DFT results

According to r²SCAN + spin-orbit coupling, orthorhombic Sr5Al2F16 in Ccce, no. 68 has a r2SCAN+SOC band gap of 7.93 eV.